First-principles data

## hexagonal Sr4Mg3F14 [#189]
r2SCAN results
remark: signs depend on the cell's orientation
piezoelectric stress coefficient e11: -0.65 C m⁻²

## monoclinic FeCr2SeS3 [#8]
r²SCAN+U and HSE06 results
remark: signs depend on the cell's orientation
piezoelectric stress coefficient e31: 0.06 C m⁻²
piezoelectric stress coefficient e32: 0.02 C m⁻²
piezoelectric stress coefficient e33: -0.05 C m⁻²
piezoelectric stress coefficient e35: -0.02 C m⁻²

## hexagonal La3CuSiSe7 [#173]
r²SCAN+rVV10 and r²SCAN results
remark: signs depend on the cell's orientation
piezoelectric stress coefficient e14: -0.04 C m⁻²
piezoelectric stress coefficient e15: -0.20 C m⁻²
piezoelectric stress coefficient e31: -0.40 C m⁻²
piezoelectric stress coefficient e33: 0.48 C m⁻²

## Cd(OH)2 [Cm]
r2SCAN results
remark: signs depend on the cell's orientation
piezoelectric stress coefficient e11: -0.53 C m⁻²
piezoelectric stress coefficient e12: -0.38 C m⁻²
piezoelectric stress coefficient e13: -0.07 C m⁻²
piezoelectric stress coefficient e15: 0.10 C m⁻²
piezoelectric stress coefficient e24: -0.17 C m⁻²
piezoelectric stress coefficient e26: -0.55 C m⁻²

## ZrTiMoO6 [Pc]
r²SCAN+U and HSE06 results
remark: signs depend on the cell's orientation
piezoelectric stress coefficient e31: 0.01 C m⁻²
piezoelectric stress coefficient e32: -0.01 C m⁻²
piezoelectric stress coefficient e33: 0.10 C m⁻²
piezoelectric stress coefficient e35: -0.15 C m⁻²

## monoclinic CaVSi2O7 [#5]
r²SCAN+U and HSE06 results
remark: signs depend on the cell's orientation
piezoelectric stress coefficient e34: -0.95 C m⁻²
piezoelectric stress coefficient e36: 0.09 C m⁻²

## triclinic ZnIn2TeSe3 [#1]
r²SCAN+rVV10 and r²SCAN results
remark: signs depend on the cell's orientation
piezoelectric stress coefficient e21: 0.03 C m⁻²
piezoelectric stress coefficient e22: 0.03 C m⁻²
piezoelectric stress coefficient e23: 0.02 C m⁻²
piezoelectric stress coefficient e24: -0.09 C m⁻²
piezoelectric stress coefficient e25: -0.17 C m⁻²
piezoelectric stress coefficient e26: 0.02 C m⁻²

## hexagonal GaS [#187]
r²SCAN+rVV10 and r²SCAN results
remark: signs depend on the cell's orientation
piezoelectric stress coefficient e22: 0.14 C m⁻²

## Ce(HCO2)3 [R3m]
r²SCAN+U and HSE06 results
remark: signs depend on the cell's orientation
piezoelectric stress coefficient e15: -0.18 C m⁻²
piezoelectric stress coefficient e22: 0.18 C m⁻²
piezoelectric stress coefficient e31: -0.06 C m⁻²
piezoelectric stress coefficient e33: -0.39 C m⁻²

## V2OF5 [P1]
r²SCAN+U and HSE06 results
remark: signs depend on the cell's orientation
piezoelectric stress coefficient e31: -0.14 C m⁻²
piezoelectric stress coefficient e32: -0.09 C m⁻²
piezoelectric stress coefficient e33: -0.11 C m⁻²
piezoelectric stress coefficient e34: -0.12 C m⁻²
piezoelectric stress coefficient e35: 0.11 C m⁻²
piezoelectric stress coefficient e36: 0.16 C m⁻²

## orthorhombic CrHPO3·2H2O [#19]
r²SCAN+U and HSE06 results
remark: signs depend on the cell's orientation
piezoelectric stress coefficient e14: 0.01 C m⁻²
piezoelectric stress coefficient e25: 0.00 C m⁻²
piezoelectric stress coefficient e36: -0.24 C m⁻²

## monoclinic ZnIn2Se2S2 [#5]
r²SCAN+rVV10 and r²SCAN results
remark: signs depend on the cell's orientation
piezoelectric stress coefficient e34: 0.18 C m⁻²
piezoelectric stress coefficient e36: -0.07 C m⁻²